Simulation summary

monoclinic hafnium(IV) oxide [No. 14], defect pair of a S dopant on an O site and a Si dopant on a Hf site, charge -1, spin 1/2, on the O site with 4 Hf at a mean 2.20 Å, about C1 symmetry, nucleus: Hf with 6 O at 2.03 to 2.21 Å and 1 S at 2.50 Å, 4.33 Å from the atom with the most spin by HSE06 (remark: this charge is never the stable one; the isotropic part lacks core polarization) → ¹⁷⁷Hf principal hyperfine coupling constant (smallest in magnitude) 37.8 MHz, hafnium-177 hyperfine interaction tensor eigenvalue with the middle absolute value 40.5 MHz, hafnium-177 hyperfine interaction tensor eigenvalue farthest from zero 53.2 MHz